1. the reaction AlH3F* → AlH2F* + H* on Al-terminated D023-ZrAl3(110): rev-vdW-DF2 (remark: the saddle is mainly another motion than the bond's breaking) d(Al–H) at the transition state for the bond being cleaved 1.91 Å, magnitude of the TS imaginary frequency with the slab atoms held fixed 225 cm-1, Bader charge on the adsorbate in the transition state (net) -1.66 e, E_ZPE(TS) − E_ZPE(IS) -0.04 eV